Q: What does RPBE give for a (001)-oriented ScHf₂ZrC₂N₂ surface in #11 (remark: on (001), next to N and Zr)?
A: The barrier to splitting gaseous H2 in RPBE is 0.82 eV, the transition-state energy for splitting H2 in RPBE is 0.82 eV and the energy of H2's fragments side by side in RPBE is 0.67 eV.

Task: estimate the the study of a defect (r2SCAN, against HSE06's band edges, with one trapped carrier's self-interaction removed) result for Ga incorporated on the Ge sublattice in SnGeO₄ in #65.
Answer: defect's formation energy in mid-gap, under the growth that favours it 0.99 eV

Task: estimate the DFT (r2SCAN) result for a (201)-oriented BeIn₂O₄ surface in #62.
Answer: surface energy 1.5 J/m²

Q: What does DFT (r2SCAN) give for V4Si2C in Pbam?
A: The volume is 12 Å³ per atom.

Q: What does r2SCAN+rVV10 give for BaPbZr₂S₆ in #11?
A: The volume is 24 Å³ per atom.

Task: estimate the hybrid DFT (HSE06) result for AgCuAl₂S₄ in #82.
Answer: volume 20 Å³ per atom

Task: estimate the DFT (r2SCAN) result for YScIr₂ in #225.
Answer: bulk modulus 157 GPa

Q: What does DFT (r2SCAN) give for Sc₃Sb₂Se in #71?
A: The density is 5.32 g/cm³, the energy above competing phases is 20 meV/atom, the cohesive energy is 4.63 eV/atom and the states at Fermi level is 0.37 per eV per atom.

Q: What does r2SCAN+rVV10 give for SnMo₂O₈ in #163?
A: The volume is 15 Å³ per atom.

Task: estimate the r2SCAN+U result for Sr₄Ti₅O₁₄ in #12.
Answer: formation energy -3.4 eV per atom

Q: What does DFT-PBEsol give for ScPSe in Pnma?
A: The mean surface energy of the equilibrium shape is 0.48 J/m², the share of the equilibrium shape on its main form of face is 55 %, the flatness of the equilibrium shape is 2.84, the elongation of the equilibrium shape is 1.01, the sphericity of the equilibrium shape is 0.74 and the formation energy of a 5 nm particle is -1.265 eV per atom.

Task: estimate the the study of doping limits (r2SCAN, against HSE06's band edges) result for ErCuO2 in R-3m.
Answer: p-type doping limit above the valence-band top -0.07 eV and n-type doping limit below the conduction-band bottom 1.66 eV

Q: What does DFT (r2SCAN) give for Hg2Ti3O8 in C2/c?
A: The magnetic moment is 0.0 μB per atom.

Q: What does DFT (r2SCAN) give for Al₄AsP₃ in #10?
A: The magnetic moment is 0.0 μB per atom.

Q: What does DFT (r2SCAN) give for Be₂Si₂C₃ in #137?
A: The electronic permittivity by r2SCAN is 6.76.

Q: What does the study of adsorption in HSE06+D4 (starting from r2SCAN's structures) give for a (110)-oriented CuZn₂AlS₄ surface in #31?
A: The adsorption energy of CO by HSE06+D4 is -0.57 eV.

Q: What does r2SCAN+rVV10 give for Na2MgSnSe4 in I-42m?
A: The theoretical band gap is 2.1 eV.

Q: What does r2SCAN+rVV10 give for HgF₂ (mercuric fluoride) in #136?
A: The electrons' distance to the next band at their edge is 4.57 eV, the holes' least distance to the next band, among the states near their edge is 0.00 eV, the hole mass in the lightest direction is 1.33 mₑ, the hole mass in the heaviest direction is 2.66 mₑ, the distance from the holes' edge to the other spin's is 0.00 eV and the holes' distance to the next band at their edge is 1.19 eV.

Q: What does DFT (r2SCAN) give for TaMnSb in #129?
A: The surface energy of the lowest termination of the easiest face is 0.53 J/m² and the work function of the lowest termination of the easiest face is 3.79 eV.

Q: What does DFT (r2SCAN) give for Fe₇Pt in #229?
A: The density is 9.87 g/cm³, the energy above competing phases is 9 meV/atom, the cohesive energy is 4.91 eV/atom and the states at Fermi level is 0.33 per eV per atom.

Task: estimate the DFT (r2SCAN) result for the (0001) surface of Pt3AsTe5 in P31m (remark: on the AsTe2 side of (0001), S next to Te, H to As).
Answer: barrier to splitting gaseous H2S in r2SCAN 0.65 eV, barrier to splitting adsorbed H2S in r2SCAN 0.75 eV, transition-state energy for splitting H2S in r2SCAN 0.65 eV and energy of H2S's fragments side by side in r2SCAN 0.48 eV

Q: What does the study of doping limits (r2SCAN, against HSE06's band edges) give for CuAu-ordered copper aluminum disulfide?
A: The p-type doping limit above the valence-band top is -0.33 eV and the n-type doping limit below the conduction-band bottom is 1.25 eV.

Task: estimate the r2SCAN+rVV10 result for HgZn₃S₄ in #121.
Answer: formation energy -0.8 eV per atom

Task: estimate the DFT (r2SCAN) result for a (001)-oriented TiNi₂Pt surface in #63 (without spin polarization).
Answer: work function 5.0 eV